DFT results

crystal & symmetry & system & functional & result & measured \\
\hline
ordered Hf$_{0.5}$Zr$_{0.5}$N & Cm & - & PBE & density 10.39 g cm⁻³; mean nearest-neighbour (NN) spacing 2.258 Å; unit cell dimension a 10.71 Å; b lattice parameter 3.228 Å; lattice parameter c 11.18 Å; angle β between the conventional lattice vectors a and c 100.0 ° & - \\
ScB$_{3}$N$_{4}$ & Pmm2 & - & rev-vdW-DF2 & density 2.923 g cm⁻³; mean nearest-neighbour (NN) spacing 1.507 Å; unit cell dimension a 2.628 Å; b lattice parameter 5.183 Å; lattice parameter c 5.564 Å; average Sc-site bond length (3 nearest neighbors) 1.963 Å & - \\
InAu & Pm$\bar{3}$m & - & PBE & density 12.07 g cm⁻³; mean nearest-neighbour (NN) spacing 3.031 Å; unit cell dimension a 3.500 Å; minimum pair distance r$_{min}$ around Au sites 3.031 Å & - \\
magnesium selenide & R3m & - & PBE & density 3.188 g cm⁻³; mean nearest-neighbour (NN) spacing 2.594 Å; unit cell dimension a 4.244 Å; lattice parameter c 51.73 Å; minimum pair distance r$_{min}$ around Mg sites 2.591 Å & MgSe (cubic): density = 4.2 g/cm³ \\
Ti4SSe7 & Pm & - & PBE+D3(BJ) & density 5.162 g cm⁻³; mean nearest-neighbour (NN) spacing 2.517 Å; unit cell dimension a 5.944 Å; b lattice parameter 3.433 Å; lattice parameter c 12.24 Å; angle β between the conventional lattice vectors a and c 90.03 ° & - \\
Al$_{2}$LuLaO$_{6}$ & P$\bar{3}$m1 & - & r2SCAN & density 6.223 g cm⁻³; mean nearest-neighbour (NN) spacing 1.939 Å; unit cell dimension a 3.542 Å; lattice parameter c 11.39 Å; average Lu-site bond length (6 nearest neighbors) 2.253 Å & - \\
Sc$_{4}$CdTe$_{7}$ & P$\bar{3}$m1 & - & rev-vdW-DF2 & density 5.547 g cm⁻³; mean nearest-neighbour (NN) spacing 2.896 Å; unit cell dimension a 4.147 Å; lattice parameter c 23.83 Å; average Cd-site bond length (6 nearest neighbors) 3.013 Å & - \\
ZrWO5 & C2 & C2 order & PBE & density 5.721 g cm⁻³; mean nearest-neighbour (NN) spacing 1.890 Å; unit cell dimension a 8.721 Å; b lattice parameter 13.70 Å; lattice parameter c 5.474 Å; angle β between the conventional lattice vectors a and c 109.0 ° & - \\